At the DFT-PBEsol level, Al4CdAs4Se (11-20) (R3m) (4.0 Å film) shows a calculated band gap of 2.01 eV.
At the DFT-PBEsol level, a (001) film of TaV5W6 (about 13 Å thick ({110} on the underlying cubic axes), with Ti for the outermost V) shows a density of states within about 0.2 eV of the Fermi level of 0.925 states/eV per atom.
According to DFT-PBEsol, CoAg3Al3 (R3m) (remark: without LO-TO splitting) has a highest zone-center phonon of 331 cm-1.
At the DFT-PBEsol level, the neutral Va_{Cr} defect in V4Cr intermetallic (R-3m) (35-atom cell) shows a density of states within about 0.4 eV of the Fermi level of 1.306 states/eV per atom.